Calculated properties

compound	symmetry	method	energy of mixing from Ti2Pd5Cu and Re2Pd5Cu in the I4/mmm structure [meV/atom]
orthorhombic CuPd5ReTi	Immm	SevenNet-l3i5 (machine-learned potential)	-0.181